Calculated properties

PET-OMAD-S+D3(BJ) (machine-learned potential) predicts that InAl2Se3 (space group C2/m, #12) has a bulk modulus K of 32 GPa.
PET-OMat-S (machine-learned potential) predicts that Zr2Co2Al (space group P4/mbm) has a bulk modulus K of 137 GPa.
DFT (PBEsol) predicts that Cs6RbKAu4P4 (space group Cm, #8) has a bulk modulus K of 20 GPa.
DFT (PBEsol) predicts that Ti2V2Ir (space group I4/mmm) has a bulk modulus K of 197 GPa.
DFT (PBEsol) predicts that Ti2TaNbO8 (space group Immm) (remark: doubtful) has a bulk modulus K of 229 GPa.
PET-OMat-S (machine-learned potential) gives Zr4SiC2P (space group P-6m2) a bulk modulus K of 156 GPa.
PET-MAD-S 1.6 (machine-learned potential) predicts that BaScAuTe3 (space group P2_1/m, #11) has a bulk modulus K of 36 GPa.
r2SCAN meta-GGA gives Sc6TeS4 (space group C2/m, #12) a bulk modulus K of 88 GPa.
PET-OMat-S (machine-learned potential) gives MgNi5 (space group Cmmm, #65) a bulk modulus K of 155 GPa.
PET-OMat-S (machine-learned potential) predicts that CrIrAl2 (space group Fm-3m) has a bulk modulus K of 159 GPa.
MACE-MPA-0 (machine-learned potential) predicts that Rb2KTa2NbO9 (space group P3m1, #156) has a bulk modulus K of 99 GPa.
PET-MAD-S 1.6 (machine-learned potential) predicts that Cs3Rb2I5 (space group C2/m) has a bulk modulus K of 9 GPa.
MACE-MPA-0 (machine-learned potential) predicts that Y5Ge6 (space group Cmmm, #65) (remark: doubtful: the cell is unstable against strain in DFT) has a bulk modulus K of 77 GPa.
PET-MAD-S 1.6 (machine-learned potential) gives Hf3Ti3GeSi2 (space group P-62m, #189) a bulk modulus K of 124 GPa.
PET-MAD-S 1.6 (machine-learned potential) predicts that CuIn2 (space group Fm-3m, #225) has a bulk modulus K of 63 GPa.
DFT (PBEsol) predicts that TiTa6Nb2 (space group P-3m1, #164) has a bulk modulus K of 192 GPa.
HSE06 hybrid DFT gives Sr4Ru2CoNiSi4 (space group I-42m, #121) a bulk modulus K of 39 GPa.
PET-OMat-S (machine-learned potential) gives In4Al5GaAs8Bi2 (space group C2, #5) a bulk modulus K of 51 GPa.
DFT (PBEsol) gives Ta4Pt4Al3In (space group P-43m, #215) a bulk modulus K of 186 GPa.
DFT (PBEsol) predicts that Mn2AuC (space group R-3m, #166) has a bulk modulus K of 184 GPa.
PET-OMAD-S+D3(BJ) (machine-learned potential) predicts that CuGa2AsTe2 (space group F222, #22) has a bulk modulus K of 63 GPa.
PET-MAD-S 1.6 (machine-learned potential) gives CsF2 (space group I4/mmm) a bulk modulus K of 20 GPa.
PET-OMat-S (machine-learned potential) predicts that YRuZn2 (space group I4/mmm) has a bulk modulus K of 105 GPa.
DFT (PBEsol) predicts that Ra2CaSeO6 (space group Fm-3m, #225) has a bulk modulus K of 117 GPa.